Calculated properties

Calculations on Mo2Se3Te [P-6m2] with r²SCAN+D3(BJ) yield a mean electron mass of 0.69 m_e.
Calculations on Y2NBi [P4/nmm] with HSE06 yield a volume of 23.3 Å³/atom.
Calculations on HfCoNiSi3 [R3m] (+0.5% biaxial strain in the (0001) plane) with r2SCAN yield a lowest optical phonon at the zone centre (negative if imaginary) of 111.0 cm⁻¹.
Calculations on L12 AuPd3 [Pm-3m] with HISS yield a density of states within about 0.2 eV of the Fermi level of 0.688 states/eV per atom and a mean Fermi velocity of 4.359 10⁵ m/s.
Calculations on Ga3AlN4 [I-42m, #121] (-4.5% uniaxial strain along [001]) with r2SCAN yield a theoretical band gap of 2.74 eV. In the lab, Al0.25Ga0.75N (alloy, amorphous) shows an optical gap of 4.1 eV (film, from transmission cutoff near 300 nm, UV-visible transmission).
Calculations on GdMnFeSi2 [I-4m2, #119] with PBEsol yield a lattice constant a of 3.859 Å, a lattice constant c of 10.07 Å, a density of 7.177 g/cm³, a mean distance to the nearest neighbour of 2.448 Å and a mean distance from Gd to its 16 nearest neighbours of 3.087 Å.
Calculations on ZrNb2WP4 [Pmm2, #25] (on the lattice of TaNb2WP4) with PBEsol yield an electron-phonon coupling constant λ of 0.192 and an electrons' mean free path at 300 K of 8.210 nm.
Calculations on NaCdClBr2 [P21/m, #11] with WC (remark: doubtful) yield a hole mass (harmonic mean over directions) of 1.064 m_e.